First-principles data

r²SCAN run on BaCa3Cu4N4 (P-42m) finished: bulk elastic modulus = 94 GPa
r²SCAN run on Ba7(BO3)3(PO4)Te (P63mc) finished: bulk elastic modulus = 51 GPa
r²SCAN run on Zr4TaGe3 (I4/mcm) finished: bulk elastic modulus = 143 GPa
r2SCAN+rVV10 run on AcO (R-3m) finished: bulk elastic modulus = 87 GPa